Computed values

| compound | system | functional | remark | result |
|---|---|---|---|---|
| missing O atom with S added, near the boundary of amorphous Al$_2$O$_3$ on amorphous InGaZnO$_4$ | 0.4 Å into the a-Al$_2$O$_3$ from interface 2 | HISS | one site in one model; the glass itself may hold the carrier; includes a wider rearrangement of the stack; the same calculation in HSE06 missed its lab check | transition level above valence band of amorphous InGaZnO4 (+2/0) 3.17 eV |
| W_Ga near the a-SiO$_2$/a-InGaZnO$_4$ interface (model 2) | 2.5 Å into the a-InGaZnO$_4$ from interface 1 | TASK | one site in one model; the glass itself may hold the carrier; includes a wider rearrangement of the stack; the same calculation in HSE06 missed its lab check | transition level above valence band of amorphous InGaZnO4 (+3/+2) 2.11 eV |
| tungsten on the gallium site near the interface of a-HfO$_2$ on a-InGaZnO$_4$ | 2.8 Å into the a-InGaZnO$_4$ from interface 1 | TASK | one site in one model; a metastable level in HSE06; the glass itself may hold the carrier; the same calculation in HSE06 missed its lab check | transition level above valence band of amorphous InGaZnO4 (+3/+2) 2.16 eV; transition level above valence band of amorphous InGaZnO4 (+2/+1) 2.09 eV |